r2SCAN predicts that Pt2VHf in Imma, orthorhombic (remark: doubtful: the cell and its end members may not have kept one structure) has a ΔH_mix relative to HfPt (P4/nmm) and VPt (P4/nmm) of 65.62 meV/atom.

OFR2 gives Pt4V3Hf in I4mm, tetragonal (remark: doubtful: the cell and its end members may not have kept one structure) a ΔH_mix relative to HfPt (P4/nmm) and VPt (P4/nmm) of 36.59 meV/atom.